BiAuOSe (space group Cmme) was studied in PBEsol, where its heat of formation equals -0.6 eV atom⁻¹.

MgInZr8Au2 (space group I4/mmm) was studied in optB88-vdW, where its computed energy band gap equals 0.0 eV.

CoAg5 (space group P4/mmm) was studied in MACE-MPA-0 (machine-learned potential), where its volume equals 17 Å³ per atom.

Within r2SCANh, KAgSe (space group P4/nmm) is found to have a computed energy band gap of 1.5 eV.

Within LDA, Sr4AsBiO (space group I4mm) (remark: doubtful) is found to have a direction-averaged hole mass mh (harmonic mean) of 0.235 m_0.

Within optB88-vdW, IrPTe (space group Pca21) is found to have a me* of 0.62 m_0.

Within MACE-MPA-0 (machine-learned potential), YCoF6 (space group R-3) is found to have a lowest zone-center optical phonon frequency (negative if imaginary) of 48.27 cm⁻¹.

Within r²SCAN, GaAl3N3As (space group P3m1) (-2.4% biaxial strain in the (0001) plane) is found to have a lowest zone-center optical phonon frequency (negative if imaginary) of 63.78 cm⁻¹.

Within r²SCAN, Ba3HfSn2O9 (space group P-3m1) is found to have a static εr of 21.

Y3CuS6 (space group P-1) was studied in MACE-MPA-0 (machine-learned potential), where its bulk modulus equals 61 GPa.

Within PBEsol, BeZnTe2 (space group P-4m2) (+1.6% uniaxial strain along [110]) is found to have a strain energy of 1.086 meV per atom and a uniaxial tensile stress (negative in compression) of 0.919 GPa.

Within PBEsol+DMFT, TaRu5Si4 (space group P4/mmm) (ε_biax = +0.75% in the (110) plane) is found to have a largest persistent d-electron local moment in the paramagnet of 0.034 Bohr magnetons, a maximum instantaneous local moment of a d shell of 1.442 Bohr magnetons and a m*/m_band of 1.064.

Sn2Si2CGe3 (space group Amm2) (pressure: 6 GPa) was studied in r²SCAN, where its distance from germanium to the furthest atom in its first coordination sphere equals 2.547 Å and its ΔV/V0 equals -6.549 %.

Sn2PtS4Se2 (space group C2/m) (ε_biax = +0.5% in the (100) plane) was studied in r2SCAN+D3(BJ), where its computed energy band gap equals 0.7 eV.

MnFeZn4 (space group P4/mmm) (+1.6% strain applied along the [100] axis) was studied in PBEsol+SOC, where its electronic DOS in a window of about ±0.2 eV centered on the Fermi energy equals 0.562 states/eV per atom, its maximum local spin moment equals 2.978 Bohr magnetons and its largest absolute orbital contribution to an atom's magnetic moment equals 0.069 Bohr magnetons.

Within PBEsol+D3, In2TeSe (space group R3m) is found to have a heat of formation of -0.4 eV atom⁻¹.